HSE06 predicts that LaIn4AgS8 (space group R3m, #160) has a calculated band gap of 0.95 eV.
M05-2X gives Al3PAs2 (space group I-4m2, #119) ((001) biaxial strain, ε = -1%) a calculated band gap of 4.03 eV.